{"compound": "underdense amorphous InGaZnO₄ of density 5.53 g/cm³", "system": "In atom (bonded to 4 O; to 5 O without the defect; 2.42 Å from the defect) at an O vacancy (charge +2; the missing O was bonded to 1 In, 2 Ga and 1 Zn; nearest metals In at 2.4 Å, Ga at 2.5 Å, Zn at 2.5 Å, Ga at 2.7 Å and Ga at 3.3 Å)", "method": "LAK on r2SCAN geometries", "remark": "such values missed their lab check, which had only other elements; a learned potential made the glass", "quadrupole coupling C_Q of ¹¹⁵In [MHz]": -289}
{"compound": "CH₃CH(CH)NC(CH₃)N* dissociation to CH₃CH(C)NC(CH₃)N* + H* at the (0001) surface of cobalt", "method": "rev-vdW-DF2", "C-H distance in the transition state (breaking bond) [Å]": 1.69, "magnitude of the transition state's imaginary frequency (rigid slab) [cm-1]": 728, "net Bader charge on the adsorbate in the transition state [e]": -1.42, "zero-point correction to the forward barrier [eV]": -0.13}
{"compound": "the gas-phase ligand exchange SnCl4 + AlH(CH3)2 → SnHCl3 + Al(CH3)2Cl", "method": "PBE0-D3(BJ)//ωB97X-D3(BJ)", "remark": "not checked against measurements", "reaction enthalpy at 298 K [kJ/mol]": -103.8}
{"compound": "InSb", "space_group": "F-43m", "system": "coherent twin boundary on (111), a rotation twin, under 2% tensile biaxial strain in the plane", "method": "LDA on r2SCAN geometries", "step in an electron's potential energy across the fault (going towards the cation face) [eV]": 0.005}
{"compound": "process Ti(NH)I₂(a) → Ti(HI)NI(a) at the N/Ti-terminated TiN(100) surface", "method": "rev-vdW-DF2", "N-H distance in the transition state (breaking bond) [Å]": 2.53, "I-H distance in the transition state (forming bond) [Å]": 1.68, "magnitude of the transition state's imaginary frequency (rigid slab) [cm-1]": 487, "net Bader charge on the adsorbate in the transition state [e]": -0.33, "zero-point correction to the forward barrier [eV]": -0.15}
{"compound": "diamond cubic Si", "space_group": "Fd-3m", "system": "Mn on Si's site, charge +1, spin 1, about Td symmetry, nucleus: Si with 4 Si at 2.36 Å, 7.69 Å from the atom with the most spin, mean of 12 alike", "method": "HSE06", "remark": "may be spin-contaminated", "net spin on the atom (in its Voronoi cell) [electrons]": -0.011, "net p spin on the atom (in its PAW sphere) [electrons]": -0.005}
{"compound": "model native oxide of Cu: Cu₂O(100), bridging OH coverage 5.6 per nm²", "system": "reaction [C4H10O3P]* + Ru(tmm)(CO)3 → [C4H10O3P]Ru(tmm)(CO)2* + CO (Ru(tmm)(CO)3 = tricarbonyl(trimethylenemethane)ruthenium) at a full inhibitor layer of butylphosphonic acid (bound by BuPO3H2 + OH* → PC4H10O3* + H2O; 5.6 per nm²), 1.43 nm² surface unit cell, gas-phase pressure of 10 Pa", "method": "transition-state theory on optB88-vdW//r2SCAN+rVV10", "remark": "not checked against measurements; from a constrained structure, not a true saddle; with estimated vibrations", "Arrhenius activation energy of the reaction from the adsorbed state (250 °C) [eV]": 6.88, "log10 of the rate constant of the reaction from the adsorbed state in s⁻¹ (250 °C)": -53.4, "log10 of the reaction probability per collision (250 °C)": -67.3}
{"compound": "(001)-oriented polar orthorhombic Hf₀.₅Zr₀.₅O₂ (space group Pca2_1) between short-circuited (110)-oriented tungsten electrodes", "system": "8 cation planes thick, ordered alloy, bcc W strained to fit the film, abrupt single-domain model, polarization counted from cubic fluorite, with La in place of all the outermost cations and 1/2 O removed for each outermost cation at its top interface, polarized toward the top interface, at the interface that the polarization points toward", "method": "r2SCAN+rVV10", "remark": "not checked against measurements; the film reconstructed here", "distance from the film's outermost cations to the electrode's first plane [Å]": 2.97, "buckling of the electrode's first plane [Å]": 0.41, "Bader charge of the nearer half of the electrode [e/nm²]": -1.46, "mean Bader charge of the film's outermost O [e]": -1.27, "greatest height of the film's O beyond its outermost cations [Å]": 0.78}